First-principles data

B6P5As (space group Cm), +2.25% shear strain between [001] and [010]
functional: r2SCAN
m_e*: 0.31 m_0